Computed values

| compound | symmetry | system | functional | remark | result |
|---|---|---|---|---|---|
| Co1 F6 Sr1 | R-3m | - | r²SCAN+U | - | V/N 12 Å^3/atom |
| CuMn2O5 | C2/c | - | r²SCAN+U+rVV10 | - | shear modulus of elasticity 100 GPa; E-modulus 258 GPa |
| Cr1 Mg1 S4 Sc1 | Imma | - | r2SCAN | - | site magnetic moment (max.) 2.78 Bohr magnetons; Js 0.00 T; energy by which FM order is favored over the best competing order -5 meV per magnetic atom |
| Li1 P3 Si3 | Pmc21 | - | HSE06 | - | computed energy gap 1.6 eV |
| corundum-type Mg4Nb2O9 | - | - | r2SCAN | - | shear modulus of elasticity 80 GPa; E-modulus 206 GPa |
| Ce1 Cu1 In1 | P-62m | - | r2SCAN | the magnetic order is undecided | magnetization M 0.4 μ_B/atom |
| B1 F1 K1 O4 P1 | Cc | - | diffusion Monte Carlo on cohesion (with LDA's fixed nodes) | - | DMC cohesive energy 5.47 eV atom⁻¹ |
| Sc2AsSe | P63/mmc | - | the RPA on the bulk modulus (on r²SCAN's orbitals) | - | random phase approximation (RPA) bulk modulus B 88.3 GPa |
| ScCo3Al2 | P-3m1 | - | r2SCAN | - | compression modulus 134 GPa |
| strontium tetraborate (SrB4O7) | Pmn21 | (111) facet | r2SCAN | - | specific surface energy 1.2 J/m2 |
| Hf8 Mn1 Te6 | Pmmn | - | r2SCAN | - | compression modulus 64 GPa |
| Ag4TeSe2 | P1 | - | HSE06 | - | computed energy gap 0.9 eV |